Pd5Cu4 in I4/mmm, +2% biaxial strain in the (100) plane | r2SCAN+SOC | N(E) within ~0.2 eV of EF: 0.699 states/eV per atom
tetragonal Sn₅Se₄ in I4/m | r2SCAN | ΔEf: -0.17 eV/atom
monoclinic ordered Ba₀.₅Ca₀.₅Se₀.₅Te₀.₅ in Cm | PBEsol | me*: 0.36 m_0
cubic CaH₂ in Fm3̄m, under biaxial strain of +1% in the (001) plane | BLYP+D3 | calculated band gap: 0.45 eV
monoclinic Ag₅Cr in C2/m | PBEsol+SOC | N(E) within ~0.4 eV of EF: 0.384 states/eV per atom | largest single-site spin moment (m_max): 3.744 μB | largest absolute orbital contribution to an atom's magnetic moment: 0.027 μB
tetragonal PtF₄ in I4₁md, under uniaxial strain of -0.75% in the [110] direction | PBEsol | mean transverse normal strain: 0.057 %
delafossite CuInO2 in R-3m | r2SCAN | me*: 0.51 m_0
orthorhombic Al₆Cu₅ in Immm | rev-vdW-DF2 (remark: doubtful: it includes the strain energy of another functional's geometry) | ΔEf: -0.15 eV/atom
HfVPt2S8 in P2/m | rev-vdW-DF2 | ΔEf: -0.82 eV/atom
orthorhombic AlFe₅Ti₆ in Immm | optB86b-vdW (remark: doubtful: it includes the strain energy of another functional's geometry) | ΔEf: -0.42 eV/atom
CoNiAg2 in P-6m2 | EAM (force field) | second-order elastic constant C44: 33.68 GPa | isotropic Poisson ratio (VRH): 0.363 | vL (polycrystal): 4.430 km s⁻¹ | isotropic aggregate VS: 2.056 km s⁻¹ | Debye temperature from elastic constants: 283.3 K
tetragonal C₄H₁₂Cl₂CuN₂₀ in P4nc | r2SCAN-L | calculated band gap: 1.08 eV
D023 MnPd3 in I4/mmm, -4.5% biaxial strain in the (001) plane | PBEsol | N(E) within ~0.2 eV of EF: 0.878 states/eV per atom | spin polarization near the Fermi level: -4.89 % | largest single-site spin moment (m_max): 3.805 μB | elastic strain energy: 40.93 meV/atom | mean biaxial stress (tension positive): -11.49 GPa; vs lab value: unstrained MnPd3 (tetragonal, I4/mmm): ordered moment = 4.1 μB (for Mn, 77 K)
orthorhombic SnAu₂Sb in Pmc2₁ | PET-OMat-S (machine-learned potential) | B0: 77 GPa
monoclinic FeZrMgGe₂ in C2/m | MACE-MPA-0 (machine-learned potential) | volume: 16.9 Å^3/atom
CaCdC2O6 in R-3 | HSE06 | calculated band gap: 5.51 eV